We ran r2SCAN+rVV10 shifted to the HSE06 gap on C<sub>6</sub>H<sub>10</sub>BF<sub>4</sub>N<sub>3</sub>O<sub>2</sub> (space group P2<sub>1</sub>, monoclinic) and found that its refractive index at long wavelengths is 1.60, its electronic permittivity is 2.56, its refractive index at 589 nm is 1.62, its birefringence at long wavelengths is 0.108, its birefringence at 589 nm is 0.115 and its Abbe number is 50.
We ran r2SCAN + SOC on BaAg2Cl8 (space group I422) and found that its valence spin splitting is 0.00 meV and its conduction spin splitting is 0.00 meV.
We ran r2SCAN+rVV10 on Ba<sub>2</sub>BiSb (space group Amm2, orthorhombic) and found that its formation energy is -1.10 eV/atom.
We ran r2SCAN+rVV10 on BiNpCl<sub>6</sub> (space group R-3, rhombohedral) and found that its formation energy is -1.81 eV/atom.